## hydroxylated α-cristobalite SiO2(101) (4.9 OH/nm², single silanols), etch step (*O)3Si(NH2) + HF(g) → (*O)3SiF + NH3(g) (HF replacing NH2), simulation cell of 1.63 nm²
r²SCAN+rVV10 results
remark: this method missed its lab check on barriers
E_act (adsorbed reactants → TS): 0.98 eV
transition-state energy relative to the separated reactants: 0.11 eV
reverse barrier from the adsorbed products: 1.18 eV

## (2×1) Si(100) with F on every dimer atom, one each, etch step (*Ge)2(*SiF)SiF + HF(g) → (*Ge)2SiF2 + *SiHF (HF breaking the Si-Si dimer bond; Ge in place of two of the site's Si neighbours), surface area of 1.18 nm² per cell
r²SCAN+rVV10 results
remark: this method missed its lab check on barriers
E(TS) − E(adsorbed state): 1.50 eV
transition-state energy relative to the separated reactants: 1.15 eV
Ea,rev: 2.85 eV
overall energy barrier (largest energy rise from any state to any later state): 1.50 eV

## H-covered Si(001)-2×1, reaction SnCl4(g) + H* → SnCl3* + HCl(g) (exchange with a surface group; the two bonds swap partners) at a surface Ge atom next to Ge, 2.36 nm² cell
r²SCAN+rVV10 results
remark: not checked against measurements; other bonds change too
barrier height referenced to the adsorbed state: 1.02 eV
transition-state energy relative to the separated reactants: 0.65 eV
reverse barrier from the adsorbed products: 1.42 eV
energetic span of the reaction path, desorption included (largest rise from any state to a later one): 1.02 eV

## β-Si3N4(0001) with 6.0 OH and 6.0 NH per nm², carrying the product of O-H* + MoOF4 → O-MoOF3* + HF, reaction MoOF3* + H2 → MoHF3(OH)*, A = 1.50 nm² per cell
r²SCAN+rVV10 results
remark: not checked against measurements; the precursor's own reaction is doubtful; the slab has a lower form
surface reaction barrier starting from the adsorbed state: 2.24 eV
transition-state energy relative to the separated reactants: 2.14 eV
energy change from isolated reactants to adsorbed products, surface annealed: 1.19 eV

## model native oxide of W: a-WO3, 4.1 OH nm⁻², reaction Hf(OtBu)4 → Hf(OtBu)3* + OtBu* (Hf(OtBu)4 = tetrakis(tert-butoxo)hafnium), A = 1.46 nm² per cell
r²SCAN+rVV10 results
remark: this method missed its lab check on barriers; a higher saddle may lie on the way; one patch of a glass that a learned potential made
surface reaction barrier starting from the adsorbed state: 0.06 eV
transition-state energy relative to the separated reactants: -1.40 eV